Simulation summary

CoCuKF7 (space group P21) by r2SCAN+U -> density 3.72 g/cm³, energy above competing phases 15 meV/atom
HgIBr (space group P21) by r2SCAN+rVV10 -> density 5.93 g/cm³, cohesive energy 1.61 eV/atom
In2CuLiSe4 (space group I-4) by r²SCAN -> mass that the first step takes up as O2 1.9 %
NH4FeBr3 (space group P1) by r2SCAN+rVV10 -> formation energy -0.63 eV/atom